r²SCAN+rVV10 predicts that initially bare Cu(110), after adsorbing 11.2 I per nm² (0.72 nm² cell) (remark: a rebuilt layer, which a real surface needn't reach) has a number of cleaved back bonds in the supercell of 18.

r²SCAN+rVV10 gives amorphous InGaZnO4 with OH (rearranged, 0.9 HCl adsorbed per nm²) (simulation cell with a 1.16 nm² cross-section parallel to the surface) (remark: a rebuilt layer, which a real surface needn't reach; one patch of a glass that a learned potential made) a number of cleaved back bonds in the supercell of 3.

r²SCAN+rVV10 predicts that the clean p(2×2)-reconstructed Ge(100) surface with asymmetric (buckled) dimers after uptake of 7.8 F atoms/nm² (simulation cell with a 1.28 nm² cross-section parallel to the surface) (remark: a rebuilt layer, which a real surface needn't reach) has a number of cleaved back bonds in the supercell of 2.

r²SCAN+rVV10 gives initially bare Ni(111), after adsorbing 6.4 H per nm² (0.62 nm² cell) a number of cleaved back bonds in the supercell of 0.0.

r²SCAN+rVV10 gives initially bare wurtzite ZnO(10-10) with 1.5 O/nm² each replaced by 2 F (simulation cell with a 1.34 nm² cross-section parallel to the surface) a number of cleaved back bonds in the supercell of 0.0.

r²SCAN+rVV10 predicts that hydroxylated anatase TiO2(001), with 4.7 terminal OH per nm², after adsorbing 1.6 HCl per nm² (1.28 nm² cell) has a number of cleaved back bonds in the supercell of 0.0.

r²SCAN+rVV10 gives AlN(10-10), with one OH on each top Al and one H on each top N, after adsorbing 2.2 HCl per nm² (0.93 nm² cell) (remark: a rebuilt layer, which a real surface needn't reach; the starting surface has a lower form) a number of cleaved back bonds in the supercell of 3.

r²SCAN+rVV10 gives hydroxylated monoclinic ZrO2(-111), with 4.5 bridging OH per nm², after adsorbing 6.0 HF per nm² (1.33 nm² cell) (remark: a rebuilt layer, which a real surface needn't reach) a number of cleaved back bonds in the supercell of 7.

r²SCAN+rVV10 gives 4H-SiC(0001), with one H on each top Si atom, after adsorbing 8.1 H per nm² (0.98 nm² cell) (remark: a rebuilt layer, which a real surface needn't reach; on the hexagonally stacked one of this polytype's two terraces) a number of cleaved back bonds in the supercell of 8.

r²SCAN+rVV10 predicts that initially clean InP(110) after adsorption of 4.1 F atoms per nm² (simulation cell with a 1.47 nm² cross-section parallel to the surface) (remark: a rebuilt layer, which a real surface needn't reach) has a number of cleaved back bonds in the supercell of 2.

r²SCAN+rVV10 predicts that a-Si3N4 with mixed NH2/NH termination (restructured, 3.4 NH2 groups/nm² exchanged for F) (simulation cell with a 1.16 nm² cross-section parallel to the surface) (remark: one patch of a glass that a learned potential made) has a number of cleaved back bonds in the supercell of 0.0.

r²SCAN+rVV10 gives the clean Ir(111) surface after uptake of 11.8 H atoms/nm² (simulation cell with a 0.76 nm² cross-section parallel to the surface) a number of cleaved back bonds in the supercell of 0.0.

r²SCAN+rVV10 gives single-layer MoS2 with 0.7 adsorbed O atoms per nm² (simulation cell with a 1.40 nm² cross-section parallel to the surface) a number of cleaved back bonds in the supercell of 0.0.

r²SCAN+rVV10 predicts that initially clean RuAl(110) after adsorption of 12.0 S atoms per nm² (simulation cell with a 1.00 nm² cross-section parallel to the surface) (remark: a rebuilt layer, which a real surface needn't reach; r2SCAN+rVV10's magnetism here may be an artefact) has a number of cleaved back bonds in the supercell of 14.

r²SCAN+rVV10 predicts that α-quartz SiO2(0001) with 9.7 geminal silanols per nm², after adsorbing 0.7 HCl per nm² (1.44 nm² cell) has a number of cleaved back bonds in the supercell of 0.0.

r²SCAN+rVV10 predicts that initially bare m-HfO2(-111) at an oxygen replacement density of 10.7 nm⁻², with 2 F taking the place of each O (simulation cell with a 1.31 nm² cross-section parallel to the surface) (remark: a rebuilt layer, which a real surface needn't reach) has a number of cleaved back bonds in the supercell of 1.

r²SCAN+rVV10 gives the surface obtained by adsorbing 6.8 HCl per nm² on the bare (111) face of bixbyite-structured In2O3 (simulation cell with a 1.78 nm² cross-section parallel to the surface) (remark: a rebuilt layer, which a real surface needn't reach) a number of cleaved back bonds in the supercell of 10.

r²SCAN+rVV10 predicts that the clean p(2×2)-reconstructed Si(100) surface with asymmetric (buckled) dimers after uptake of 13.5 Cl atoms/nm² (simulation cell with a 1.18 nm² cross-section parallel to the surface) (remark: a rebuilt layer, which a real surface needn't reach) has a number of cleaved back bonds in the supercell of 8.

r²SCAN+rVV10 gives initially clean MgO(100) with 2.8 nm⁻² of O replaced, each by 2 Br (simulation cell with a 1.41 nm² cross-section parallel to the surface) (remark: a rebuilt layer, which a real surface needn't reach) a number of cleaved back bonds in the supercell of 3.

r²SCAN+rVV10 predicts that HCl-adsorbed hydroxylated β-Ga2O3(010) (1.5 HCl/nm² on a surface with 5.8 terminal and 5.8 bridging OH/nm²) (simulation cell with a 1.37 nm² cross-section parallel to the surface) has a number of cleaved back bonds in the supercell of 0.0.

r²SCAN+rVV10 predicts that initially clean NiAl(110) after adsorption of 17.3 F atoms per nm² (simulation cell with a 0.92 nm² cross-section parallel to the surface) (remark: a rebuilt layer, which a real surface needn't reach) has a number of cleaved back bonds in the supercell of 38.

r²SCAN+rVV10 predicts that initially clean GaAs(110) after adsorption of 3.0 Cl atoms per nm² (simulation cell with a 1.35 nm² cross-section parallel to the surface) (remark: a rebuilt layer, which a real surface needn't reach) has a number of cleaved back bonds in the supercell of 2.

r²SCAN+rVV10 predicts that the surface obtained by adsorbing 1.5 HF per nm² on the bare (111) face of bixbyite-structured Y2O3 (simulation cell with a 1.94 nm² cross-section parallel to the surface) has a number of cleaved back bonds in the supercell of 0.0.

r²SCAN+rVV10 gives the clean Al(110) surface after uptake of 6.7 N atoms/nm² (simulation cell with a 0.90 nm² cross-section parallel to the surface) (remark: a rebuilt layer, which a real surface needn't reach) a number of cleaved back bonds in the supercell of 11.